DFT results

Formula  Symmetry  Case  Theory  Remark  Result
perovskite compound KNbO3  -  coherently strained (001) film, biaxial ε∥ = -2%, P4mm symmetry, referred to pseudocubic axes with b ≥ a  DFT (LDA)  not checked against measurements; the cell is polar, so this may be a frozen ferroelectric's response  ionic contribution to the polarization based on formal charges 27.2 μC/cm²
amorphous SiO2 with 4.1 OH per nm²  -  reaction O-H* + Hf(NMe2)4 → O-Hf(NMe2)3* + HNMe2 (Hf(NMe2)4 = tetrakis(dimethylamido)hafnium) at a full inhibitor layer of acetic acid (bound by AcOH + OH* → C2H3O2* + H2O; 3.4 per nm²), less one molecule per cell,, 1.45 nm² cell, gas at 10 Pa  transition-state theory on optB88-vdW//r²SCAN+rVV10  not checked against measurements; one patch of a glass that a learned potential made; the slab has a lower form; with estimated vibrations  Arrhenius desorption energy E_des of the gaseous product, T = 250 °C 0.92 eV; log10 of the desorption rate constant of the gaseous product in s⁻¹ at 250 °C 8.0
the reaction CH3CH2C* → CH3CHC* + H* on Si-terminated C54-TiSi2(111)  -  -  rev-vdW-DF2  not checked against measurements  reaction energy at infinite separation of the adsorbed species 0.14 eV
the gas-phase reaction Si(NMe2)3(Me-amd) → Si(NMe2)3 + Me-amd  -  Me-amd: N,N'-dimethylacetamidinato  PBE0-D3(BJ)  not checked against measurements  ΔH_diss(298 K) of the bond 390.0 kJ/mol; ΔrS(298 K, 1 bar) 234 J/(mol K)
otherwise H-terminated Si(001)-(2×1) with a top layer of Ge  -  reaction SiH2* → Si* + H2(g) (elimination from an adsorbed fragment; the group's H leaves with one of its own H atoms) bridging neighbouring atoms of two dimers in one row (Ge and Ge), 2.36 nm² surface cell  transition-state theory on RPBE//r²SCAN+rVV10  not checked against measurements  log₁₀ of the first-order rate constant for barrier crossing at 400 °C, in s⁻¹ 0.2; log₁₀ of the first-order rate constant for barrier crossing at 600 °C, in s⁻¹ 3.3; log₁₀ of the first-order rate constant for barrier crossing at 800 °C, in s⁻¹ 5.2; log₁₀ of the first-order rate constant for barrier crossing at 1000 °C, in s⁻¹ 6.6
B in place of one Cu atom 2.5 Å below the Cu(110) surface  -  -  BEEF-vdW on rescaled rev-vdW-DF2 geometries  the same calculation in rev-vdW-DF2 missed its lab check on pure metals  ΔE for host + BH3(g) → host with B in place of one Cu + 3/2 H2(g) + Cu(s) 0.92 eV
an isolated pair of neutral Zn and Sb atoms  -  lowest electronic state found, head-on collision, by centre-of-mass energy  scalar-relativistic Hartree-Fock  not checked against measurements  minimum internuclear distance at a collision energy of 1 eV 2.293 Å; minimum internuclear distance at a collision energy of 3 eV 2.034 Å; minimum internuclear distance at a collision energy of 10 eV 1.691 Å; minimum internuclear distance at a collision energy of 30 eV 1.401 Å; minimum internuclear distance at a collision energy of 100 eV 1.116 Å; minimum internuclear distance at a collision energy of 300 eV 0.884 Å
CaF2  Fm-3m  In-on-Ca substitution  r²SCAN with HSE06 band edges  a further charge may be stable; this method missed its lab check  maximum stable charge state, q_max 1 e; lower end of the stable charge-state range -3 e
nitrogen vacancy (V_N) in the vicinity of the Si3N4/Si(001) interface  -  d = 2.1 Å from interface 1 into a-Si3N4, local coordination 3 × Si  DFT-r2SCAN  one site in one model; one charge is only metastable; the same calculation in HSE06 missed its lab check  defect level (0/-1) above EV of silicon 0.99 eV
dissociation of adsorbed SiF2N(CH3)2 into adsorbed N(CH3)2 and SiF2 on the Si-terminated CoSi2(111) surface  -  -  rev-vdW-DF2  -  TS N···Si distance (bond cleavage) 2.92 Å; ν_imag of the transition state (magnitude, slab frozen) 86 cm^-1; net charge on the adsorbate at the saddle point (Bader partitioning) -0.56 e; ZPE(TS) − ZPE(reactant state) -0.06 eV
A-type La2O3  -  Mn-on-La substitution, spin magnetic moments of 4 and 5 μB in charge states 0 and -1, respectively  DFT-r2SCAN  one vibration describes it poorly; such values missed their lab check  Huang–Rhys factor in charge state 0, starting from the geometry of charge state -1 42; ħΩ (charge 0, 0/-1 configuration coordinate) 35 meV; ħΩ (charge -1, 0/-1 configuration coordinate) 25 meV
the reaction Ta((CH3)3CN)(N(CH3)2)2* → Ta(N(CH3)2)2* + (CH3)3CN* on Al-terminated Al3Ta(110)  -  -  optB88-vdW//rev-vdW-DF2  this method puts whole depositions too far uphill  reaction energy at infinite separation of the adsorbed species 0.36 eV